[r2SCAN+rVV10] a single Re adatom on Pt(111) (remark: the program warned about an electronic state): energy change on exchange with a surface atom = -1.871 eV